First-principles data

Na2O (space group Fm-3m) was studied in r2SCAN meta-GGA, where its crystal density equals 2.48 g/cm^3, its energy above the lowest-energy combination of other phases equals -383 meV atom⁻¹ and its atomization energy per atom equals 3.02 eV atom⁻¹. Experiment gives Na2O (Fm-3m) a density of 2.39 g/cm³ (298 K) and a cohesive energy of 210.8 kcal/mol (atomization energy per formula unit). Mn2La2Sr5O10 (space group Pm) was studied in r²SCAN+U, where its crystal density equals 5.28 g/cm^3 and its energy above the lowest-energy combination of other phases equals 97 meV atom⁻¹. NiMgSi (space group Cmcm) was studied in r2SCAN meta-GGA, where its crystal density equals 4.61 g/cm^3, its energy above the lowest-energy combination of other phases equals 13 meV atom⁻¹, its atomization energy per atom equals 4.09 eV atom⁻¹ and its N(EF) equals 0.19 per eV per atom. Sc2AgRbSe4 (space group Cmcm) was studied in r²SCAN+rVV10, where its crystal density equals 5.03 g/cm^3, its energy above the lowest-energy combination of other phases equals 97 meV atom⁻¹ and its atomization energy per atom equals 4.39 eV atom⁻¹.